PET-OMat-S (machine-learned potential) gives WNiP2 (space group P-3m1, No. 164) an elastic constant C44 of 134.0 GPa, a Poisson's ratio (Hill average) of 0.279, a longitudinal speed of sound in a polycrystal of 5.820 km/s, a transverse speed of sound in a polycrystal of 3.225 km/s and an elastic Debye temperature of 447.5 K.
PET-OMat-S (machine-learned potential) gives Na3As (space group P6_3/mmc, No. 194) an elastic constant C44 of 8.78 GPa, a Poisson's ratio (Hill average) of 0.252, a longitudinal speed of sound in a polycrystal of 3.994 km/s, a transverse speed of sound in a polycrystal of 2.301 km/s and an elastic Debye temperature of 258.4 K.